DFT results

Formula	Case	Theory	Result
gaseous (SiMe2O)3	name: hexamethylcyclotrisiloxane	ωB97X-D3(BJ)	partial charge per CH3 group (Hirshfeld) -0.08 e; per-atom Si Hirshfeld charge 0.51 e; per-atom O Hirshfeld charge -0.36 e
gaseous tBu⁺	singlet, cation of: tert-butyl radical	ωB97X-D3(BJ)	partial charge per CH3 group (Hirshfeld) 0.26 e; q_Hirshfeld of the C atom not bonded to H 0.23 e